NiIr2Se4 in C2/m, no. 12 / BEEF-vdW / mean density of states in a window of roughly ±0.2 eV centred on EF: 0.825 states/eV per atom
UCuP2 in I4/mmm, +4.5% biaxial strain in the (001) plane / r²SCAN / mean density of states in a window of roughly ±0.2 eV centred on EF: 0.686 states/eV per atom / spin polarization near EF: 62.39 % / largest atomic spin magnetic moment: 1.837 μ_B
TiCoCu in I4mm, no. 107, +0.8% isotropic strain within the (001) plane / PBEsol / mean density of states in a window of roughly ±0.2 eV centred on EF: 0.794 states/eV per atom / average Fermi velocity: 2.055 10⁵ m/s / spin polarization near EF: -12.71 % / largest atomic spin magnetic moment: 0.472 μ_B / strain-induced change in total energy: 1.068 meV/atom / half-trace of the in-plane stress tensor (compression negative): 1.959 GPa
NbWMo4 in Cmmm, no. 65 / r²SCAN / mean density of states in a window of roughly ±0.2 eV centred on EF: 0.473 states/eV per atom / G_Hill: 119.5 GPa / Hill-averaged Young's modulus: 311.7 GPa / Poisson's ratio (Voigt–Reuss–Hill average): 0.304 / polycrystalline longitudinal elastic wave velocity vl: 6.096 km s⁻¹ / transverse elastic wave velocity in the polycrystal: 3.236 km s⁻¹